Calculated properties

Task: estimate the r²SCAN result for HgMoO4 (space group C2/c) ((100) in-plane biaxial strain of -1.2%).
Answer: strain perpendicular to the (100) plane 0.872 %

Task: estimate the HSE06 result for CaFeOS (space group P21) ((100) in-plane biaxial strain of -1.2%) (remark: doubtful: a label or description may not fit the structure that was computed).
Answer: strain perpendicular to the (100) plane 0.873 %

Q: What does r²SCAN give for Mg2CdSc6In3 (space group C2/m) ((100) in-plane biaxial strain of +2.4%)?
A: The strain perpendicular to the (100) plane is -2.559 %.

Task: estimate the r²SCAN result for MnCo2Sn3 (space group Cmmm) ((100) in-plane biaxial strain of +1%) (remark: doubtful: the cells may be in different spin or electronic states, so their differences needn't come from the stated change).
Answer: strain perpendicular to the (100) plane -0.218 %